First-principles data

According to r2SCAN meta-GGA, the (010) surface plane of NiPdGe (Amm2, orthorhombic) (11.1 Å thick layer) has a DOS within ~0.2 eV of EF of 0.370 states/eV per atom.

According to DFT (PBEsol), S_N (site 3 of 4) in GeSi₂N₄ (P2₁/m, monoclinic) (sublattice concentration 1/16) has a unit cell dimension a of 7.964 Å, a cell length b of 3.036 Å and a change in average atomic volume of 4.618 %.